An In atom (neighbours O at 2.08, 2.14, 2.16, 2.24, 2.26 and 2.29 Å; nearest metal Ga at 2.99 Å; 2.6 Å from the defect) at interstitial H (charge +1; as a hydroxyl; nearest metals In at 2.6 Å, In at 2.7 Å, In at 2.7 Å, Ga at 2.9 Å and In at 3.0 Å) in amorphous In-Ga-Zn oxide (In:Ga:Zn = 10:1:1) was studied in r2SCAN meta-GGA (remark: such values missed their lab check, which had only other elements; a learned potential made the glass), where its nuclear quadrupole interaction constant C_Q(¹¹⁵In) equals -259 MHz and its electric field gradient asymmetry parameter equals 0.53. Within LAK on r²SCAN geometries, a Ga atom (bonded to 4 O; 3.56 Å from the defect) at interstitial H (charge -1; as a hydroxyl; nearest metals Zn at 2.5 Å, Zn at 2.5 Å, Zn at 3.2 Å, Ga at 3.6 Å and In at 3.6 Å) in low-density a-InGaZnO4 model with ρ = 4.75 g·cm⁻³ (remark: such values missed their lab check; a learned potential made the glass; metals trap two of the electrons, and in HSE06 such forms are almost never as stable as charge +1; the sign means little, as η is near 1) is found to have a nuclear quadrupole coupling constant C_Q of ⁷¹Ga of -13.7 MHz. an isolated neutral K–Y atom pair (head-on approach along the lowest potential curve found, at the stated c.m. energy) was studied in scalar-relativistic LDA (remark: not checked against measurements), where its closest-approach distance at 1000 eV equals 0.552 Å and its closest-approach distance at 3000 eV equals 0.3787 Å. Within transition-state theory on rev-vdW-DF2//r²SCAN+rVV10, the reaction O-InMe2* + O3 → O-InMe(CH2-OOOH)* (oxidant's insertion; following O-H* + InMe3 → O-InMe2* + CH4; the grafted In is bonded to one O and one OH of the surface) on hydroxylated α-cristobalite SiO2(101) with 4.9 single silanols per nm² (cell cross-section 1.63 nm² parallel to the surface) (remark: not checked against measurements; one determinant describes ozone poorly) is found to have a log10 of the gas-surface reaction rate in s⁻¹ per free site at a reactant gas pressure of 1 Torr and 100 °C of -3.8, a log10 of the gas-surface reaction rate in s⁻¹ per free site at a reactant gas pressure of 1 Torr and 200 °C of -2.5, a log10 of the gas-surface reaction rate in s⁻¹ per free site at a reactant gas pressure of 1 Torr and 300 °C of -1.7 and a log10 of the gas-surface reaction rate in s⁻¹ per free site at a reactant gas pressure of 1 Torr and 400 °C of -1.1. O at the asymmetric 35.4° grain boundary (1 -4 1)/(-11 -4 5) (Σ27) in bcc Mo (lowest-energy decoration found, 3.17 solute atoms per nm²) was studied in PBEsol + Landauer transport (remark: the same calculation in r2SCAN missed its lab check on pure metals' clean boundaries; the solute changed the boundary's structure), where its additional specific resistance due to the solute equals 0.111 fΩ m², its Sharvin-corrected specific resistance equals 1.02 fΩ m², its average electron reflection coefficient, incident from the (1 -4 1) grain equals 56.5 %, its average electron reflection coefficient, incident from the (-11 -4 5) grain equals 55.9 % and its Landauer conductance per unit area equals 0.5516 ×10¹⁵ S/m². the gas-phase DEA reaction RuF2(OH) + e⁻ → RuF(OH) + F⁻ was studied in CCSD(T)//ωB97X-D3(BJ) (remark: not checked against measurements), where its thermodynamic threshold energy at 0 K equals 0.14 eV. Within optB88-vdW//rev-vdW-DF2, the reaction TiNI3* → TiNI2* + I* on N/Ti-terminated TiN(100) (remark: this method puts whole depositions too far uphill) is found to have a reaction energy with each species adsorbed separately of 0.08 eV. AlHMe2 adsorbed on bare Ge(100), with buckled dimers (p(2×2)) (coverage 0.78 per nm², reacted: split into AlC2H6 (on Ge) and H (on Ge), 1 Al-H bond opened) was studied in ωB97M-V//r²SCAN+rVV10 (remark: the same calculation in r2SCAN+rVV10 missed its lab check; counts from the monomer, though the vapour can be largely dimers; other products may be lower), where its reactive chemisorption energy, gas-phase reference (negative = exothermic) equals -2.01 eV. wurtzite AlP, 180° domain wall, (21-30) wall plane (IDB* with kinks 2.5 u.c. apart, migration step = shift of the existing kinks) was studied in r2SCAN meta-GGA (remark: not checked against measurements), where its γ_DW equals 231.6 mJ/m², its Peierls energy barrier for one-step translation of the whole domain wall equals 165.7 mJ/m² and its polarization change across the domain wall equals 183.9 μC cm⁻². An O atom (bonded to 2 Ga and 1 Zn; to 2 Ga and 2 Zn without the defect; 2.87 Å from the defect) at an O vacancy holding one H (charge -1; as H on metal; the missing O was bonded to 1 In, 1 Ga and 1 Zn; nearest metals Ga at 2.1 Å, Zn at 2.3 Å, Zn at 3.1 Å, In at 3.4 Å and Zn at 3.5 Å) in amorphous mixed oxide of indium, gallium and zinc in the atomic proportions 1:3:6 was studied in LAK on r²SCAN geometries (remark: such values missed their lab check; a learned potential made the glass; it may ionize in a larger cell; metals trap two of the electrons, and in HSE06 such forms are almost never as stable as charge +1), where its C_Q(¹⁷O) equals 3.91 MHz. Within optB88-vdW//r²SCAN+rVV10, the reaction C6H11O* + H2O → C6H12O + OH* at a full inhibitor layer of 3-hexyne (bound by hexyne + H* → C6H11*; 2.7 per nm²) on amorphous TiO2 with 4.1 OH per nm² (1.46 nm² cell) (remark: r2SCAN+rVV10 missed its lab check on layers' densities and losses; one patch of a glass that a learned potential made) is found to have an activation barrier from the adsorbed state of 0.93 eV, a ΔE_TS (vs. separated reactants) of 0.14 eV, a reaction energy from the separated reactants to the adsorbed products of -0.13 eV, a ΔE_rxn (separated reactants → separated products) of 0.70 eV and a reaction energy for desorption of the gaseous product of 0.83 eV. Within r²SCAN+rVV10, Mg adatom on a free-standing graphene monolayer with one missing C atom (where the atom settles on the sheet) (remark: this method missed its lab check) is found to have a normal distance to the central plane of the 2D layer of 1.64 Å.